First-principles data

With r2SCAN+rVV10, we obtain for Li<sub>4</sub>Ba<sub>3</sub>Bi<sub>4</sub> in Immm, orthorhombic a volume of 30.1 Å3/atom.

Calculations on HgBeS<sub>2</sub> in I-42d, tetragonal with DD-RSH-CAM with spin-orbit coupling yield a computed energy gap of 2.84 eV.

Calculations on LiHgVO<sub>4</sub> in Cmcm, orthorhombic with r2SCAN+U yield a computed energy gap of 2.18 eV.

With r2SCAN+rVV10, we obtain for Hf<sub>2</sub>TiO<sub>6</sub> in P4<sub>2</sub>/mnm, tetragonal a net magnetization of 0.00 μ_B/atom.

Calculations on Si<sub>2</sub>BP in I-42d, tetragonal with HSE06 yield a computed direct band gap of 0.94 eV, a density of 2.69 g cm⁻³ and a formation energy with respect to competing phases of 48 meV/atom.

Calculations on the SrSbO<sub>2</sub>Cl (130) surface in Cmcm, orthorhombic with r2SCAN+rVV10 yield a VBM depth below vacuum of 5.22 eV.

Calculations on GdHIF in R-3m with r²SCAN yield a ΔE<sub>f</sub> of -2.23 eV/atom.

With Eliashberg theory (on r2SCAN's linear response, with PBEsol's spin-orbit correction), we obtain for HfNbC<sub>2</sub> in R-3m, rhombohedral an electronic heat capacity coefficient calculated with r2SCAN, after any correction for spin-orbit interaction of 4.66 mJ/(mol K²), a T<sub>c</sub> (anisotropic Eliashberg, r2SCAN, any SOC correction included) of 6.3 K, an electron-phonon mass enhancement parameter λ of 0.63, a superconducting T<sub>c</sub> within the isotropic approximation to Eliashberg theory of 5.9 K, a spread of the SC gap Δ(k) over the FS (r2SCAN, incl. any SOC correction) of 34 % and a r2SCAN London penetration depth λ<sub>L</sub> in the clean limit, including any SOC correction of 43 nm.

Calculations on TlCu<sub>5</sub>V<sub>3</sub>O<sub>13</sub> in P-1, triclinic with r2SCAN+U yield a shear modulus μ of 35 GPa and an E of 94 GPa.

Calculations on ZrGe<sub>2</sub>O<sub>6</sub> in P4<sub>2</sub>/mnm, tetragonal with r2SCAN+rVV10 yield a net magnetization of 0.00 μ_B/atom.

Calculations on Ba<sub>5</sub>Nb<sub>2</sub>O<sub>9</sub>(O<sub>2</sub>) in C2/c, monoclinic with HSE06 yield a computed direct band gap of 4.23 eV and a computed band gap including spin-orbit coupling of 4.23 eV.

With r²SCAN, we obtain for Na2TiGeO5 in P4/nmm a K<sub>0</sub> of 94 GPa.

Calculations on LiLaSe2 in No. 166 with HSE06 yield a static dielectric constant κ of 23.3.

Calculations on Ti<sub>4</sub>CN<sub>3</sub> in I4/mmm, tetragonal with r2SCAN, from the Fermi surface yield an average plasma frequency of 5.97 eV.

Calculations on CIPS (CuInP<sub>2</sub>S<sub>6</sub>) in Cc, monoclinic with r2SCAN+rVV10 yield a volume of 21.1 Å3/atom.

Calculations on CuBC<sub>4</sub>N<sub>4</sub> in P-43m, cubic with r²SCAN yield a computed energy gap of 3.47 eV.

With a photodiode's simulation (drift-diffusion, with HSE06's gap and AMSET on r2SCAN's bands), we obtain for ordered Sr<sub>0.8</sub>Ca<sub>0.2</sub>O in I4/m, tetragonal a PD bandwidth of 2.41 GHz, a product of 3 dB bandwidth and QE of 2.38 GHz, a saturation current density J<sub>sat</sub> of 589.8 A/cm² and a quantum efficiency η at λ = 248 nm of 99 %.

Calculations on beta-Al2TiO5 in Cmcm (temperature: 300, grain: 20, mass of: Ti, mass: 183.8) with Boltzmann equation in r2SCAN, with Ti's mass set to 183.8 yield an average lattice thermal conductivity at 300 K (BTE, r2SCAN) with the atomic mass of one element changed of 10.24 W m⁻¹ K⁻¹, a largest eigenvalue of κ<sub>lat</sub> (r2SCAN, phonon BTE, T = 300 K, one element's mass altered) of 10.87 W m⁻¹ K⁻¹, a smallest principal component of the lattice thermal conductivity tensor at 300 K from the Boltzmann transport equation with r²SCAN and a modified mass for one element of 9.06 W m⁻¹ K⁻¹, a ratio of maximum to minimum directional lattice thermal conductivity at 300 K from the Boltzmann transport equation with r2SCAN and an altered atomic mass for one element of 1.20, a direction-averaged κ<sub>L</sub> at 300 K without isotope scattering (r2SCAN phonon BTE, modified atomic mass for one element) of 10.35 W m⁻¹ K⁻¹ and a mean relative phonon linewidth at 300 K (BTE, r2SCAN, one element's mass changed) of 2.57 %.

Calculations on Pb15TiO17 in Pmm2 with DD-RSH-CAM with spin-orbit coupling yield a computed energy gap of 2.55 eV.

Calculations on the MgCdSn<sub>2</sub>P<sub>4</sub> (101) surface in I-4, tetragonal with r2SCAN+rVV10 yield a surface energy of 0.88 J m⁻².

With r²SCAN, we obtain for Na<sub>2</sub>VO<sub>3</sub> in Pnma, orthorhombic a shear modulus μ of 38 GPa and an E of 97 GPa.

Calculations on the CaSnGeO<sub>5</sub> (110) surface in P-1, triclinic with r²SCAN yield a VBM depth below vacuum of 6.88 eV.

Calculations on the (112) surface of LuPdGa2 in Cmcm with r2SCAN+rVV10 yield a WF of 4.20 eV.

Calculations on Au<sub>2</sub>SiF<sub>8</sub> in P-1, triclinic with Boltzmann equation in r2SCAN+rVV10 yield a r2SCAN BTE coherent share of κ<sub>lat</sub> at 300 K of 6.55 %, a κ<sub>L</sub> anisotropy (max/min) at 300 K from the r²SCAN phonon BTE of 3.89, a lattice thermal conductivity along the least conductive direction at 300 K (BTE, r2SCAN) of 1.00 W m⁻¹ K⁻¹, an average frequency-normalised phonon linewidth at 300 K (Boltzmann transport, r2SCAN) of 2.45 % and a direction-averaged lattice thermal conductivity κ<sub>L</sub> at 300 K from dispersion-corrected r2SCAN of 2.84 W m⁻¹ K⁻¹.